Calculated properties

LAK on r2SCAN geometries gives an In atom (bonded to 5 O at 2.04 to 2.26 Å) in amorphous InGaZnO4 (cooled at 270 K/ps) (defect-free, quenched sample 4) (remark: such values missed their lab check, which had only other elements; a learned potential made the glass) a ¹¹⁵In nuclear quadrupole coupling constant (C_Q) of -198 MHz.

LAK on r2SCAN geometries gives an In atom (bonded to 5 O; 3.26 Å from the defect) at interstitial H (charge -1; as H on metal; nearest metals Ga at 1.6 Å, Zn at 2.4 Å, In at 2.7 Å, In at 3.3 Å and In at 3.3 Å) in amorphous In-Ga-Zn oxide (In:Ga:Zn = 2:1:1) (remark: such values missed their lab check, which had only other elements; a learned potential made the glass; usually not the lowest form at this charge) a ¹¹⁵In nuclear quadrupole coupling constant (C_Q) of 204 MHz.

LAK on r2SCAN geometries predicts that an In atom (bonded to 5 O; 2.34 Å from the defect) at an O vacancy (charge +2; the missing O was bonded to 4 In; nearest metals In at 2.2 Å, In at 2.3 Å, In at 2.3 Å, In at 2.7 Å and In at 3.6 Å) in amorphous In2O3 (remark: such values missed their lab check, which had only other elements; a learned potential made the glass; includes a lasting rearrangement of the glass) has a ¹¹⁵In nuclear quadrupole coupling constant (C_Q) of -375 MHz.

DFT (r2SCAN) gives an In atom (bonded to 5 O; 2.78 Å from the defect) at interstitial H (charge -1; as a hydroxyl; nearest metals In at 2.3 Å, In at 2.5 Å, Zn at 2.5 Å, In at 2.6 Å and In at 2.8 Å) in amorphous In-Ga-Zn-O (In:Ga:Zn = 4:2:3) (remark: such values missed their lab check, which had only other elements; a learned potential made the glass; metals trap two of the electrons, and in HSE06 such forms are almost never as stable as charge +1) a ¹¹⁵In nuclear quadrupole coupling constant (C_Q) of 343 MHz and an electric field gradient asymmetry parameter of 0.38.

HSE06 on r2SCAN geometries predicts that an In atom (bonded to 5 O; to 6 O without the defect; 2.38 Å from the defect) at an O vacancy holding one H (charge +1; as H on metal; the missing O was bonded to 3 In and 1 Ga; nearest metals Ga at 1.8 Å, In at 2.3 Å, In at 2.4 Å, In at 2.8 Å and In at 3.7 Å) in a-InGaO (In:Ga = 3:1) (remark: such values missed their lab check, which had only other elements; a learned potential made the glass) has a ¹¹⁵In nuclear quadrupole coupling constant (C_Q) of 205 MHz.

r2SCAN with semicore states gives an In atom (bonded to 6 O at 2.09 to 2.51 Å) in a-InZnO (In:Zn = 2:1) (non-defective cell, melt-quench realization 1) (remark: such values missed their lab check, which had only other elements; a learned potential made the glass) a ¹¹⁵In nuclear quadrupole coupling constant (C_Q) of 267 MHz.

HSE06 on r2SCAN geometries gives an In atom (bonded to 5 O; 3.61 Å from the defect) at interstitial H (charge -1; as H on metal; nearest metals Zn at 1.7 Å, In at 1.9 Å, In at 2.9 Å, Zn at 3.1 Å and In at 3.5 Å) in amorphous In-Ga-Zn-O (In:Ga:Zn = 5:1:3) (remark: such values missed their lab check, which had only other elements; a learned potential made the glass; usually not the lowest form at this charge; includes a lasting rearrangement of the glass; the sign means little, as η is near 1) a ¹¹⁵In nuclear quadrupole coupling constant (C_Q) of 74 MHz.

LAK on r2SCAN geometries gives an In atom (bonded to 5 O at 2.06 to 2.15 Å) in amorphous In-Ga oxide (In:Ga = 1:1) (defect-free, quenched sample 1) (remark: such values missed their lab check, which had only other elements; a learned potential made the glass) a ¹¹⁵In nuclear quadrupole coupling constant (C_Q) of 257 MHz.